Relaxed structures from a DFT study of a free-standing (001) film of 6 cation layers cut from monoclinic (P21/c) ZrO2; 2×1 cell, bare, doped with 1 Sr for Zr and 1 O vacancy per 54 Å² cell

They can include metastable forms, forms that only their symmetry keeps from distorting, and reference structures, such as a clean host or a free molecule. Many lattices were held, and may come from another functional. Learned potentials proposed many of the starting structures, and made any amorphous part.

A film (47 O, 1 Sr and 23 Zr atoms), relaxed in r2SCAN+rVV10:
71
Lattice="10.2594 0 0 0 5.2336 0 0 0 29.4" pbc="T T F"
O 9.263 1.516 7.002
O 4.027 4.385 7.095
O 6.886 4.356 7.072
O 1.057 4.132 7.238
Zr 8.078 0.366 8.024
Zr 5.506 3.403 8.049
Zr 0.113 2.704 8.162
Zr 2.567 4.889 8.307
O 1.673 1.524 8.649
O 6.724 1.769 8.607
O 8.992 4.005 9.167
O 3.905 3.643 9.496
O 3.88 0.969 9.629
O 9.159 1.359 9.673
O 6.36 4.093 9.821
O 1.255 3.853 9.899
Zr 2.633 2.323 10.539
Zr 7.632 2.509 10.499
Zr 10.008 5.027 10.866
Zr 4.82 5.004 10.96
O 6.384 1.168 11.348
O 1.274 1.061 11.38
O 8.43 3.946 11.832
O 3.277 3.882 11.993
O 3.705 1.312 12.244
O 8.82 1.356 12.192
O 0.549 4.203 12.677
O 5.736 4.16 12.696
Zr 7.3 0.26 13.133
Zr 2.146 0.214 13.197
Zr 9.547 2.834 13.529
Zr 4.388 2.851 13.596
O 0.91 1.625 13.98
O 6.011 1.601 13.995
O 7.987 3.966 14.495
O 2.836 3.963 14.598
O 8.416 1.299 14.779
O 3.279 1.284 14.879
O 0.09 3.603 15.375
O 5.216 3.641 15.421
Zr 1.724 2.397 15.841
Zr 6.859 2.414 15.761
Zr 9.134 5.046 16.155
Zr 3.948 5.009 16.274
O 0.53 0.956 16.58
O 5.563 1.035 16.641
O 7.523 3.967 17.131
O 2.403 3.894 17.237
O 7.975 1.409 17.353
O 2.863 1.332 17.549
O 9.929 4.268 17.976
O 4.755 4.238 18.196
Zr 6.417 0.309 18.414
Zr 1.346 0.145 18.493
Zr 8.599 2.939 18.725
Zr 3.519 2.777 19.011
O 10.221 1.628 19.111
O 5.096 1.457 19.428
O 7.09 4.065 19.764
O 7.664 1.415 19.928
O 1.993 3.905 19.879
O 2.273 1.302 20.143
O 9.506 3.76 20.557
Zr 0.608 2.329 20.827
O 4.339 3.138 21.12
Zr 6.275 2.56 21.151
Sr 3.969 0.2 21.4
Zr 8.168 5.162 21.449
O 6.302 0.799 22.047
O 9.838 1.052 21.952
O 7.408 3.597 22.398

A film (47 O, 1 Sr and 23 Zr atoms), relaxed in r2SCAN+rVV10:
71
Lattice="10.2594 0 0 0 5.2336 0 0 0 29.5" pbc="T T F"
O 9.219 1.467 7.002
O 6.87 4.329 7.012
O 4 4.352 7.036
O 1.039 4.067 7.193
Zr 8.023 0.328 8.022
Zr 5.484 3.377 7.983
Zr 0.075 2.668 8.139
Zr 2.54 4.845 8.256
O 1.617 1.465 8.635
O 6.678 1.749 8.588
O 8.977 3.981 9.14
O 3.893 3.603 9.439
O 3.853 0.934 9.554
O 9.106 1.336 9.681
O 6.359 4.112 9.732
O 1.243 3.826 9.854
Zr 2.612 2.285 10.483
Zr 7.586 2.501 10.477
Zr 9.992 4.993 10.838
Zr 4.808 4.984 10.893
O 6.355 1.157 11.336
O 1.245 1.043 11.365
O 8.431 3.907 11.8
O 3.28 3.854 11.927
O 3.693 1.273 12.159
O 8.791 1.306 12.222
O 0.561 4.125 12.616
O 5.773 4.074 12.568
Zr 2.145 0.166 13.137
Zr 7.266 0.218 13.123
Zr 4.405 2.811 13.516
Zr 9.54 2.803 13.507
O 0.855 1.524 13.99
O 5.969 1.51 14.014
O 2.865 3.908 14.517
O 7.995 3.934 14.464
O 3.286 1.254 14.756
O 8.355 1.269 14.846
O 0.123 3.643 15.309
O 5.298 3.683 15.258
Zr 1.733 2.342 15.761
Zr 6.813 2.385 15.792
Zr 9.093 4.974 16.128
Zr 3.988 4.992 16.197
O 0.324 1.08 16.638
O 5.554 1.119 16.749
O 7.602 3.849 17.14
O 2.388 3.877 17.077
O 2.779 1.221 17.312
O 7.987 1.264 17.547
O 4.943 4.198 17.902
O 9.991 4.072 17.973
Zr 1.344 0.067 18.232
Zr 6.42 0.11 18.437
Zr 8.783 2.706 18.8
Sr 3.485 2.802 19.051
O 0.238 1.472 19.391
O 5.158 1.172 19.769
O 7.363 3.914 19.762
O 2.448 4.914 19.869
O 7.786 1.326 20.312
O 9.839 3.594 20.744
O 4.746 3.721 21.046
Zr 4.018 0.319 21.211
Zr 0.665 1.968 21.278
Zr 6.301 2.514 21.35
Zr 8.481 4.897 21.415
O 2.59 1.836 21.516
O 9.87 0.767 22.359
O 5.439 1.112 22.401
O 7.431 3.691 22.498

A film (47 O, 1 Sr and 23 Zr atoms), relaxed in r2SCAN+rVV10:
71
Lattice="10.2594 0 0 0 5.2336 0 0 0 29.5" pbc="T T F"
O 9.253 1.629 7.006
O 6.899 4.478 7.042
O 4.037 4.513 7.066
O 1.071 4.226 7.211
Zr 8.064 0.486 8.028
Zr 5.513 3.529 8.016
Zr 0.11 2.823 8.154
Zr 2.57 5 8.281
O 1.653 1.622 8.649
O 6.709 1.892 8.612
O 9.003 4.134 9.154
O 3.916 3.749 9.461
O 3.875 1.078 9.606
O 9.141 1.488 9.682
O 6.377 4.244 9.78
O 1.269 3.976 9.869
Zr 2.635 2.439 10.516
Zr 7.617 2.634 10.502
Zr 10.013 5.143 10.847
Zr 4.828 5.121 10.932
O 1.266 1.19 11.382
O 6.365 1.311 11.375
O 8.445 4.067 11.821
O 3.307 3.989 11.946
O 3.703 1.408 12.216
O 8.811 1.472 12.206
O 5.786 4.222 12.632
O 0.585 4.266 12.607
Zr 7.306 0.371 13.147
Zr 2.143 0.305 13.16
Zr 4.448 2.938 13.545
Zr 9.542 2.967 13.526
O 0.87 1.682 14.01
O 5.973 1.607 14.079
O 2.896 4.045 14.513
O 8.013 4.085 14.49
O 3.268 1.368 14.832
O 8.413 1.444 14.8
O 5.273 3.755 15.346
O 0.191 3.859 15.288
Zr 1.721 2.539 15.754
Zr 6.87 2.463 15.865
Zr 4.037 5.13 16.159
Zr 9.082 5.154 16.18
O 0.38 1.375 16.73
O 5.512 1.151 16.792
O 2.493 4.024 17.125
O 7.53 4.022 17.094
O 7.915 1.318 17.362
O 2.883 1.489 17.463
O 9.995 4.506 17.931
O 4.903 4.076 18.034
Zr 1.381 0.241 18.247
Zr 6.553 0.149 18.414
Zr 3.592 2.92 18.85
Sr 9.124 2.661 19.015
O 4.769 1.221 19.573
O 2.487 4.466 19.742
O 0.963 1.506 19.808
O 7.014 3.902 19.892
O 7.503 1.155 20.057
O 9.736 4.186 20.893
O 4.346 3.273 20.956
Zr 6.198 2.392 21.12
Zr 4.017 0.003 21.167
Zr 0.671 0.418 21.484
Zr 7.93 4.938 21.603
O 5.791 0.565 22.017
O 2.513 0.421 22.309
O 9.318 0.994 22.389
O 7.198 3.331 22.494

A film (47 O, 1 Sr and 23 Zr atoms), relaxed in r2SCAN+rVV10:
71
Lattice="10.2594 0 0 0 5.2336 0 0 0 29.4" pbc="T T F"
O 9.2 1.524 7
O 6.841 4.377 7.031
O 3.977 4.411 7.06
O 1.013 4.127 7.212
Zr 8.007 0.382 8.021
Zr 5.457 3.428 8.007
Zr 0.052 2.719 8.148
Zr 2.515 4.9 8.278
O 1.599 1.523 8.645
O 6.659 1.795 8.596
O 8.945 4.028 9.148
O 3.859 3.651 9.459
O 3.822 0.981 9.588
O 9.088 1.38 9.676
O 6.321 4.144 9.766
O 1.207 3.874 9.876
Zr 2.581 2.337 10.506
Zr 7.568 2.54 10.49
Zr 9.957 5.045 10.848
Zr 4.776 5.027 10.921
O 6.323 1.202 11.344
O 1.214 1.087 11.376
O 8.387 3.976 11.807
O 3.239 3.902 11.948
O 3.655 1.321 12.19
O 8.76 1.391 12.202
O 5.723 4.131 12.619
O 0.507 4.196 12.653
Zr 7.256 0.268 13.127
Zr 2.097 0.215 13.15
Zr 4.377 2.85 13.537
Zr 9.484 2.862 13.542
O 5.929 1.536 14.025
O 0.827 1.601 14.003
O 2.805 3.946 14.529
O 7.955 3.99 14.466
O 3.23 1.263 14.795
O 8.359 1.334 14.789
O 5.194 3.655 15.329
O 0.084 3.699 15.412
Zr 1.694 2.412 15.76
Zr 6.782 2.368 15.82
Zr 3.954 5.032 16.178
Zr 9.023 5.082 16.182
O 5.449 1.032 16.739
O 0.342 1.229 16.699
O 7.498 3.901 17.055
O 2.375 3.911 17.164
O 7.798 1.21 17.3
O 2.848 1.362 17.412
O 4.827 3.999 18.011
O 9.777 4.687 18.203
Zr 1.34 0.141 18.312
Zr 6.5 0.026 18.395
Sr 9.094 2.504 18.755
Zr 3.495 2.846 18.873
O 4.732 1.179 19.546
O 1.237 1.764 19.581
O 7.137 3.765 19.777
O 2.449 4.405 19.762
O 7.481 1.037 20.038
O 4.414 3.351 20.884
O 9.848 3.553 21.023
Zr 3.918 0.104 21.14
Zr 6.195 2.342 21.113
Zr 8.25 4.704 21.337
Zr 0.771 1.982 21.521
O 9.59 0.865 22.036
O 5.581 0.669 22.055
O 2.489 1.099 22.091
O 7.25 3.394 22.4

A film (47 O, 1 Sr and 23 Zr atoms), relaxed in r2SCAN+rVV10:
71
Lattice="10.2594 0 0 0 5.2336 0 0 0 29.3" pbc="T T F"
O 8.746 1.541 6.987
O 3.561 4.398 7.039
O 6.426 4.381 7.028
O 0.587 4.131 7.164
Zr 7.571 0.397 8.026
Zr 5.037 3.44 8.007
Zr 9.887 2.731 8.115
Zr 2.086 4.904 8.243
O 1.175 1.531 8.603
O 6.212 1.795 8.641
O 8.53 4.041 9.145
O 3.449 3.668 9.443
O 3.4 0.995 9.568
O 8.654 1.398 9.657
O 0.81 3.891 9.8
O 5.92 4.185 9.759
Zr 2.15 2.35 10.469
Zr 7.134 2.532 10.511
Zr 9.52 5.02 10.824
Zr 4.363 5.055 10.907
O 0.761 1.106 11.339
O 5.869 1.259 11.461
O 7.977 3.941 11.842
O 2.856 3.889 11.903
O 8.349 1.303 12.141
O 3.206 1.316 12.181
O 0.19 4.02 12.475
O 5.368 4.088 12.55
Zr 1.592 0.219 13.1
Zr 6.89 0.225 13.156
Zr 3.952 2.894 13.449
Zr 9.168 2.756 13.519
O 0.135 1.141 14.021
O 5.286 1.323 14.229
O 7.694 4.01 14.545
O 2.647 4.251 14.497
O 7.788 1.472 14.641
O 2.694 1.621 14.764
O 0.057 3.432 15.145
O 4.988 3.74 15.147
Zr 4.06 0.318 15.686
Zr 6.525 2.598 15.786
Sr 9.31 0.165 15.976
Zr 1.682 2.941 16.11
O 5.716 0.958 16.771
O 3.06 4.283 17.093
O 0.602 1.544 17.24
O 3.217 1.658 17.3
O 8.068 1.704 17.527
O 5.938 3.742 17.603
O 0.581 4.028 17.794
Zr 1.915 0.352 18.399
Zr 6.741 0.291 18.495
Zr 4.183 3.116 18.586
Zr 9.594 2.577 18.698
O 8.259 4.153 19.1
O 5.42 1.623 19.398
O 0.385 0.94 19.744
O 3.082 4.456 19.669
O 2.854 1.831 19.853
O 8.004 1.376 20.132
O 5.56 4.309 20.138
O 0.146 3.433 20.593
Zr 4.21 0.606 20.942
Zr 6.701 2.765 20.941
Zr 9.14 5.013 21.008
Zr 1.26 1.863 21.401
O 5.513 1.695 22.02
O 7.82 3.965 21.999
O 2.743 0.816 22.23
O 10.111 0.904 22.313

A film (47 O, 1 Sr and 23 Zr atoms), relaxed in r2SCAN+rVV10:
71
Lattice="10.2594 0 0 0 5.2336 0 0 0 29.4" pbc="T T F"
O 9.118 1.437 7.003
O 6.758 4.291 7.035
O 3.888 4.327 7.075
O 0.933 4.035 7.219
Zr 7.925 0.295 8.025
Zr 5.37 3.349 8.013
Zr 10.225 2.631 8.155
Zr 2.424 4.814 8.296
O 6.57 1.71 8.592
O 1.5 1.432 8.681
O 8.864 3.939 9.153
O 3.777 3.567 9.478
O 3.727 0.901 9.599
O 9.004 1.287 9.677
O 6.243 4.074 9.767
O 1.133 3.803 9.882
Zr 2.489 2.258 10.52
Zr 7.485 2.455 10.475
Zr 9.859 4.941 10.88
Zr 4.702 4.959 10.925
O 1.107 1.026 11.441
O 6.228 1.155 11.362
O 8.321 3.83 11.804
O 3.166 3.826 11.967
O 8.704 1.208 12.196
O 3.566 1.263 12.196
O 0.474 4.023 12.643
O 5.632 4.096 12.631
Zr 2.016 0.118 13.139
Zr 7.141 0.232 13.177
Zr 9.38 2.711 13.525
Zr 4.312 2.79 13.543
O 5.808 1.544 14.061
O 0.675 1.2 14.191
O 7.877 3.944 14.413
O 2.73 3.906 14.609
O 8.132 1.418 14.705
O 3.248 1.268 14.793
O 0.006 3.218 15.35
O 5.162 3.786 15.34
Zr 1.721 2.397 15.718
Zr 6.794 2.542 15.786
Sr 9.379 0.004 16.052
Zr 3.888 5.028 16.236
O 5.349 1.276 16.82
O 1.82 0.701 16.94
O 2.659 3.464 17.321
O 7.438 3.987 17.255
O 7.901 1.481 17.461
O 10.161 3.824 17.927
O 4.786 4.437 18.118
Zr 6.492 0.309 18.403
Zr 1.269 5.032 18.679
Zr 8.662 2.864 18.793
Zr 3.773 2.957 19.048
O 10.199 1.206 19.36
O 2.582 1.259 19.635
O 5.138 1.544 19.664
O 7.321 4.127 19.775
O 2.215 3.839 20.063
O 7.64 1.486 20.21
O 9.849 3.683 20.572
O 4.663 3.865 20.854
Zr 0.992 2.119 20.983
Zr 3.943 0.551 21.224
Zr 6.347 2.78 21.322
Zr 8.642 5.139 21.281
O 9.908 1.161 22.085
O 2.45 1.388 22.166
O 5.413 1.32 22.274
O 7.49 3.982 22.397

A film (47 O, 1 Sr and 23 Zr atoms), relaxed in r2SCAN+rVV10:
71
Lattice="10.2594 0 0 0 5.2336 0 0 0 29.4" pbc="T T F"
O 6.543 4.498 7.011
O 8.838 1.623 7.079
O 3.656 4.546 7.087
O 0.732 4.138 7.245
Zr 5.149 3.564 7.987
Zr 7.626 0.493 8.104
Zr 9.95 2.811 8.217
Zr 2.183 4.974 8.323
O 6.281 1.928 8.68
O 1.17 1.544 8.803
O 8.658 4.192 9.172
O 3.559 3.702 9.479
O 3.468 1.041 9.602
O 8.701 1.537 9.749
O 6.04 4.354 9.693
O 0.924 3.999 9.925
Zr 2.256 2.409 10.538
Zr 7.163 2.681 10.575
Zr 4.475 5.105 10.928
Zr 9.654 5.188 10.872
O 5.973 1.286 11.445
O 0.822 1.311 11.567
O 8.175 4.05 11.818
O 2.993 3.968 11.987
O 3.334 1.353 12.168
O 8.407 1.448 12.214
O 5.598 3.99 12.409
O 0.305 4.219 12.633
Zr 1.824 0.274 13.18
Zr 6.941 0.312 13.185
Zr 4.156 2.885 13.512
Zr 9.263 2.883 13.494
O 5.373 1.22 14.171
O 0.352 1.328 14.306
O 2.612 4.121 14.541
O 8.007 4.245 14.469
O 8.081 1.516 14.677
O 2.875 1.535 14.762
O 5.081 3.807 15.038
O 10.25 3.692 15.4
Zr 9.396 0.321 15.656
Zr 4.164 0.188 15.766
Zr 1.719 2.768 16.087
Sr 6.771 2.721 16.168
O 5.771 0.622 16.887
O 0.606 1.089 16.982
O 3.12 4.04 17.094
O 8.35 1.008 17.415
O 3.155 1.439 17.376
O 0.779 3.47 17.921
O 5.74 3.504 18.274
Zr 1.926 0.016 18.394
Zr 6.772 0.012 18.518
Zr 9.639 2.199 18.677
Zr 4.021 2.683 18.877
O 8.306 3.741 18.91
O 5.28 0.997 19.623
O 0.291 0.519 19.659
O 2.856 4.069 19.743
O 2.72 1.339 19.965
O 7.883 0.963 20.1
O 0.043 2.967 20.601
O 4.911 3.353 20.888
Zr 9.006 4.529 20.921
Zr 6.461 2.104 21.209
Zr 4.064 5.227 21.182
Zr 1.131 1.387 21.412
O 7.687 3.492 21.898
O 9.956 0.39 22.249
O 5.56 0.793 22.279
O 2.583 0.434 22.389

A film (47 O, 1 Sr and 23 Zr atoms), relaxed in r2SCAN+rVV10:
71
Lattice="10.2594 0 0 0 5.2336 0 0 0 29.4" pbc="T T F"
O 5.969 4.844 6.996
O 8.358 1.837 7.205
O 3.203 0.088 7.363
O 0.372 4.17 7.368
Zr 4.526 3.944 7.974
Zr 6.996 0.816 8.156
Zr 9.417 3.029 8.374
Zr 1.643 5.173 8.539
O 5.744 2.36 8.677
O 8.076 4.466 9.114
O 0.351 1.539 9.284
O 2.8 3.582 9.252
O 5.422 4.798 9.638
O 8.042 1.801 9.923
O 0.33 4.11 10.013
O 2.72 1.019 10.202
Zr 6.653 3.244 10.51
Zr 9.281 0.363 10.831
Zr 1.631 2.691 10.82
Zr 4.203 0.233 11.231
O 5.41 1.876 11.481
O 8.113 4.152 11.706
O 0.653 1.065 12.015
O 3.089 3.768 11.952
O 5.691 4.277 12.239
O 8.417 1.301 12.53
O 0.585 3.594 12.511
O 3.475 0.924 13.106
Zr 4.675 2.723 13.335
Zr 1.824 4.854 13.507
Zr 7.284 5.055 13.496
Zr 9.83 2.257 13.675
O 5.973 1.319 14.217
O 8.459 3.68 14.448
O 1.137 1.291 14.627
O 3.13 3.477 14.563
O 5.922 3.772 14.697
O 8.534 1.03 15.095
O 0.655 3.933 15.086
Sr 4.484 0.002 15.834
Zr 7.016 2.448 15.876
Zr 1.792 2.664 16.28
Zr 9.503 4.896 16.346
O 6.265 1.011 16.97
O 8.514 3.241 17.008
O 0.605 1.192 17.188
O 3.198 1.473 17.318
O 3.035 4.003 17.251
O 5.752 3.653 17.55
O 0.598 3.735 17.788
O 8.576 0.601 17.918
Zr 1.991 0.1 18.481
Zr 4.191 2.862 18.703
Zr 6.782 5.121 18.66
Zr 9.511 2.28 18.765
O 5.432 1.31 19.462
O 8.052 3.555 19.518
O 0.396 0.614 19.793
O 3.047 4.172 19.787
O 2.867 1.533 19.889
O 7.949 0.941 20.342
O 5.518 3.957 20.255
O 0.158 3.12 20.59
Zr 4.236 0.32 21.033
Zr 6.753 2.457 21.087
Zr 9.134 4.653 21.175
Zr 1.252 1.547 21.434
O 5.522 1.356 22.127
O 7.875 3.586 22.23
O 2.749 0.565 22.29
O 10.138 0.591 22.404
